First-principles data

| Crystal | Space group | Case | Functional | Result |
|---|---|---|---|---|
| HgNa₂Ge | No. 63 | element: Na | PET-OMAD, harmonic, on a structure that the potential relaxed and DFT didn't | lowest Γ-point optical phonon frequency from a machine-learned potential (negative if imaginary) 35 cm^-1; MLIP highest zone-center phonon frequency without the non-analytical correction 212 cm^-1; lowest vibrational wavenumber among modes that double the unit cell (machine-learned force field, negative when imaginary) 26 cm^-1; largest imaginary phonon frequency from a machine-learning potential (given as negative, 0 if none) 0 cm^-1; upper limit of the phonon spectrum predicted by an ML potential 214 cm^-1; average vibrational frequency calculated with a machine-learned force field 108 cm^-1 |
| tungsten trioxide | No. 183 | - | a learned potential, harmonic, on a structure that the potential relaxed and DFT didn't | lowest Γ-point optical phonon frequency from a machine-learned potential (negative if imaginary) -138 cm^-1; lowest vibrational wavenumber among modes that double the unit cell (machine-learned force field, negative when imaginary) -107 cm^-1; largest imaginary phonon frequency from a machine-learning potential (given as negative, 0 if none) -138 cm^-1; upper limit of the phonon spectrum predicted by an ML potential 1063 cm^-1 |
| K4CuO2Br | Cmmm | - | a learned potential, harmonic, on a structure that the potential relaxed and DFT didn't | lowest Γ-point optical phonon frequency from a machine-learned potential (negative if imaginary) 74 cm^-1; MLIP highest zone-center phonon frequency without the non-analytical correction 604 cm^-1; lowest vibrational wavenumber among modes that double the unit cell (machine-learned force field, negative when imaginary) 15 cm^-1; largest imaginary phonon frequency from a machine-learning potential (given as negative, 0 if none) 0 cm^-1; upper limit of the phonon spectrum predicted by an ML potential 651 cm^-1; average vibrational frequency calculated with a machine-learned force field 176 cm^-1 |
| CdAgPd₂ | No. 139 | - | a learned potential, harmonic, on a structure that the potential relaxed and DFT didn't | lowest Γ-point optical phonon frequency from a machine-learned potential (negative if imaginary) 86 cm^-1; MLIP highest zone-center phonon frequency without the non-analytical correction 193 cm^-1; lowest vibrational wavenumber among modes that double the unit cell (machine-learned force field, negative when imaginary) 28 cm^-1; largest imaginary phonon frequency from a machine-learning potential (given as negative, 0 if none) 0 cm^-1; upper limit of the phonon spectrum predicted by an ML potential 205 cm^-1; average vibrational frequency calculated with a machine-learned force field 132 cm^-1 |
| strontium niobium oxynitride | No. 99 | - | a learned potential, harmonic, on a structure that the potential relaxed and DFT didn't | lowest Γ-point optical phonon frequency from a machine-learned potential (negative if imaginary) 143 cm^-1; MLIP highest zone-center phonon frequency without the non-analytical correction 809 cm^-1; lowest vibrational wavenumber among modes that double the unit cell (machine-learned force field, negative when imaginary) -62 cm^-1; largest imaginary phonon frequency from a machine-learning potential (given as negative, 0 if none) -62 cm^-1; upper limit of the phonon spectrum predicted by an ML potential 972 cm^-1 |
| MoO₃·H₂O | No. 36 | - | a learned potential, harmonic, on a structure that the potential relaxed and DFT didn't | lowest Γ-point optical phonon frequency from a machine-learned potential (negative if imaginary) -45 cm^-1; MLIP highest zone-center phonon frequency without the non-analytical correction 3624 cm^-1; lowest vibrational wavenumber among modes that double the unit cell (machine-learned force field, negative when imaginary) -44 cm^-1; largest imaginary phonon frequency from a machine-learning potential (given as negative, 0 if none) -45 cm^-1; upper limit of the phonon spectrum predicted by an ML potential 3674 cm^-1 |
| TlCuBe2Te4 | I-4 | - | a learned potential, harmonic, on a structure that the potential relaxed and DFT didn't | lowest Γ-point optical phonon frequency from a machine-learned potential (negative if imaginary) 52 cm^-1; MLIP highest zone-center phonon frequency without the non-analytical correction 498 cm^-1; lowest vibrational wavenumber among modes that double the unit cell (machine-learned force field, negative when imaginary) 39 cm^-1; largest imaginary phonon frequency from a machine-learning potential (given as negative, 0 if none) 0 cm^-1; upper limit of the phonon spectrum predicted by an ML potential 503 cm^-1; average vibrational frequency calculated with a machine-learned force field 195 cm^-1 |
| Rb₂CsSiF₇ | No. 127 | element: Rb | a learned potential, harmonic, on a structure that the potential relaxed and DFT didn't | lowest Γ-point optical phonon frequency from a machine-learned potential (negative if imaginary) 54 cm^-1; MLIP highest zone-center phonon frequency without the non-analytical correction 783 cm^-1; lowest vibrational wavenumber among modes that double the unit cell (machine-learned force field, negative when imaginary) 24 cm^-1; largest imaginary phonon frequency from a machine-learning potential (given as negative, 0 if none) 0 cm^-1; upper limit of the phonon spectrum predicted by an ML potential 811 cm^-1; average vibrational frequency calculated with a machine-learned force field 278 cm^-1 |
| GaMoO4 | C2/m | - | a learned potential, harmonic, on a structure that the potential relaxed and DFT didn't | lowest Γ-point optical phonon frequency from a machine-learned potential (negative if imaginary) 109 cm^-1; MLIP highest zone-center phonon frequency without the non-analytical correction 865 cm^-1; lowest vibrational wavenumber among modes that double the unit cell (machine-learned force field, negative when imaginary) 49 cm^-1; largest imaginary phonon frequency from a machine-learning potential (given as negative, 0 if none) 0 cm^-1; upper limit of the phonon spectrum predicted by an ML potential 904 cm^-1; average vibrational frequency calculated with a machine-learned force field 408 cm^-1 |
| Pt₃Zr₃Sb₄ | No. 220 | element: Sb | a learned potential, harmonic, on a structure that the potential relaxed and DFT didn't | lowest Γ-point optical phonon frequency from a machine-learned potential (negative if imaginary) 74 cm^-1; MLIP highest zone-center phonon frequency without the non-analytical correction 224 cm^-1; lowest vibrational wavenumber among modes that double the unit cell (machine-learned force field, negative when imaginary) 52 cm^-1; largest imaginary phonon frequency from a machine-learning potential (given as negative, 0 if none) 0 cm^-1; upper limit of the phonon spectrum predicted by an ML potential 224 cm^-1; average vibrational frequency calculated with a machine-learned force field 139 cm^-1 |
| IrMgH₃ | No. 63 | element: H | a learned potential, harmonic, on a structure that the potential relaxed and DFT didn't | lowest Γ-point optical phonon frequency from a machine-learned potential (negative if imaginary) 120 cm^-1; MLIP highest zone-center phonon frequency without the non-analytical correction 2049 cm^-1; lowest vibrational wavenumber among modes that double the unit cell (machine-learned force field, negative when imaginary) 33 cm^-1; largest imaginary phonon frequency from a machine-learning potential (given as negative, 0 if none) -19 cm^-1; upper limit of the phonon spectrum predicted by an ML potential 2051 cm^-1 |
| NBrO₂F₆ | No. 12 | - | a learned potential, harmonic, on a structure that the potential relaxed and DFT didn't | lowest Γ-point optical phonon frequency from a machine-learned potential (negative if imaginary) 41 cm^-1; MLIP highest zone-center phonon frequency without the non-analytical correction 2437 cm^-1; lowest vibrational wavenumber among modes that double the unit cell (machine-learned force field, negative when imaginary) 31 cm^-1; largest imaginary phonon frequency from a machine-learning potential (given as negative, 0 if none) 0 cm^-1; upper limit of the phonon spectrum predicted by an ML potential 2448 cm^-1; average vibrational frequency calculated with a machine-learned force field 366 cm^-1 |
| LaSrKO₃ | No. 44 | - | a learned potential, harmonic, on a structure that the potential relaxed and DFT didn't | lowest Γ-point optical phonon frequency from a machine-learned potential (negative if imaginary) 102 cm^-1; MLIP highest zone-center phonon frequency without the non-analytical correction 423 cm^-1; lowest vibrational wavenumber among modes that double the unit cell (machine-learned force field, negative when imaginary) 53 cm^-1; largest imaginary phonon frequency from a machine-learning potential (given as negative, 0 if none) 0 cm^-1; upper limit of the phonon spectrum predicted by an ML potential 495 cm^-1; average vibrational frequency calculated with a machine-learned force field 229 cm^-1 |
| Ni₂CaSrP₂ | No. 194 | - | a learned potential, harmonic, on a structure that the potential relaxed and DFT didn't | lowest Γ-point optical phonon frequency from a machine-learned potential (negative if imaginary) 55 cm^-1; MLIP highest zone-center phonon frequency without the non-analytical correction 345 cm^-1; lowest vibrational wavenumber among modes that double the unit cell (machine-learned force field, negative when imaginary) 30 cm^-1; largest imaginary phonon frequency from a machine-learning potential (given as negative, 0 if none) 0 cm^-1; upper limit of the phonon spectrum predicted by an ML potential 346 cm^-1; average vibrational frequency calculated with a machine-learned force field 193 cm^-1 |
| BiF | P-3m1 | - | a learned potential, harmonic, on a structure that the potential relaxed and DFT didn't | lowest Γ-point optical phonon frequency from a machine-learned potential (negative if imaginary) -99 cm^-1; MLIP highest zone-center phonon frequency without the non-analytical correction 450 cm^-1; lowest vibrational wavenumber among modes that double the unit cell (machine-learned force field, negative when imaginary) -99 cm^-1; largest imaginary phonon frequency from a machine-learning potential (given as negative, 0 if none) -99 cm^-1; upper limit of the phonon spectrum predicted by an ML potential 458 cm^-1 |